Cs2Ga2Br3F3 (space group R3m)
functional: WC
calculated lowest direct bandgap: 2.804 eV

hexagonal MoFeCdAl9 (space group P-6m2, #187)
functional: LAK
density of states within about 0.4 eV of the Fermi energy: 0.366 states/eV per atom

hexagonal Mg4Ga2O7 (space group P6_3/mmc, #194)
functional: DFT-PBEsol
volume per atom: 11.2 Å³ per atom

trigonal MgGeN2 (space group P3m1, #156)
functional: PET-OMAD-S (machine-learned potential)
volume per atom: 12.0 Å³ per atom

rhombohedral ordered LiTa0.5Nb0.5O3 (space group R-3, #148)
functional: DFT-PBEsol
ΔEf: -2.72 eV/atom

ZnGeN2 (space group R3m), -1.6% biaxial strain in the (0001) plane
functional: PET-MAD-S 1.6 (machine-learned potential)
min. optical phonon freq. at Γ (imag. as negative): 130.4 cm^-1

CoAl (space group P213), +2.4% biaxial strain in the (111) plane
functional: DFT-PBEsol
calculated bandgap energy: 0.00 eV
experiment: unstrained CoAl (Pm-3m): band gap 0 eV (metallic, no gap)

Li2Si (space group R-3m), -3% uniaxial strain along [0001]
functional: DFT-PBE
density of states within about 0.2 eV of the Fermi energy: 0.197 states/eV per atom

B2 ScAl (space group Pm-3m)
functional: DFT (LDA)
volume per atom: 18.0 Å³ per atom

Fe2O3 (space group R-3c)
functional: DFT-PBE
a-axis length: 4.784 angstrom
unit-cell edge length c: 13.33 angstrom
mass density: 6.024 g/cm^3
mean nearest-neighbour distance: 1.898 angstrom
shortest O–neighbor distance in the first coordination shell: 1.898 angstrom
maximum distance from O to its first-shell neighbors: 1.967 angstrom
experiment: a = 5.025, c = 13.735 Å (hematite, corundum type), density 5.25 g/cm³ (288 to 293 K)

triclinic SrFe2P4O14 (space group P-1, #2), biaxially strained by -1.5% in the (001) plane
functional: vdW-DF-cx
remark: not the ground state
maximum spin magnetic moment on a single atom: 4.093 μB

orthorhombic Fe2PtNi (space group Pmmm, #47)
functional: DFT-PBEsol
density of states within about 0.2 eV of the Fermi energy: 0.632 states/eV per atom
⟨vF⟩: 4.049 10⁵ m/s
spin polarisation near the Fermi level: -41.63 %
G_VRH: 99.26 GPa
Young's modulus (Voigt–Reuss–Hill average): 259.1 GPa
maximum spin magnetic moment on a single atom: 2.691 μB

rhombohedral ordered Ge0.4Si0.6 (space group R-3m, #166)
functional: DFT-PBEsol
a-axis length: 3.902 angstrom
unit-cell edge length c: 47.77 angstrom
mass density: 3.629 g/cm^3
mean nearest-neighbour distance: 2.380 angstrom

Si6GeSn5 (space group Cm), +2.25% shear strain between [010] and [001]
functional: PET-OMat-S (machine-learned potential)
E_strain: 1.042 meV per atom
shear stress τ: 0.522 GPa

O2-type LiCoO2, biaxially strained by -2.25% in the (0001) plane
functional: rSCAN
calculated lowest direct bandgap: 1.974 eV

InGa2AlO6 (space group R3), +2% uniaxial strain along [0001], other dimensions held
functional: DFT-PBE
mean nearest-neighbour distance: 1.957 angstrom
shortest O–neighbor distance in the first coordination shell: 1.898 angstrom
maximum distance from O to its first-shell neighbors: 2.173 angstrom